Computed values

Calculations on a substitutional B impurity at the Ni site ($\mathrm{B_{Ni}}$) in NiAl (#221) with GGA-PBEsol (remark: not checked against measurements) yield a formation energy relative to the most stable B site in the extreme Ni-rich limit, where a native defect has zero formation energy of 1.71 eV, a formation energy relative to the most stable B site in the extreme Al-rich limit, where a native defect has zero formation energy of 0.00 eV and an E$_f$ − E$_f$,min for B sites at mid-range chemical potentials of 0.71 eV.
Calculations on a substitutional B impurity at the Al site ($\mathrm{B_{Al}}$) in Al$_3$Sc (#221) with r²SCAN (remark: not checked against measurements) yield a formation energy relative to the most stable B site in the extreme Al-rich limit, where a native defect has zero formation energy of 0.96 eV, a formation energy relative to the most stable B site in the extreme Sc-rich limit, where a native defect has zero formation energy of 0.09 eV and an E$_f$ − E$_f$,min for B sites at mid-range chemical potentials of 0.52 eV.
Calculations on B on Si's site in TaSi2 (P6222) with r²SCAN (remark: not checked against measurements) yield a formation energy relative to the most stable B site in the extreme Ta-rich limit, where a native defect has zero formation energy of 0.00 eV, a formation energy relative to the most stable B site in the extreme Si-rich limit, where a native defect has zero formation energy of 0.82 eV and an E$_f$ − E$_f$,min for B sites at mid-range chemical potentials of 0.00 eV.
With r²SCAN, we obtain for off-center substitutional B at the Pt site in PtSi (#62) (remark: not checked against measurements; the crystal distorts easily, so it may depend on the cell; a host atom left its site as it relaxed) a formation energy relative to the most stable B site in the extreme Pt-rich limit, where a native defect has zero formation energy of 0.48 eV, a formation energy relative to the most stable B site in the extreme Si-rich limit, where a native defect has zero formation energy of 0.00 eV and an E$_f$ − E$_f$,min for B sites at mid-range chemical potentials of 0.00 eV.